Simulation summary

RPBE run on B-decorated (112̄2)[11̄00] symmetric tilt grain boundary in hcp Ru, solute coverage of 1.06 nm⁻² (remark: the same calculation in r2SCAN missed its lab check) finished: most negative segregation energy among the sites, from the most stable site in bulk Ru (negative = attractive) = -1.41 eV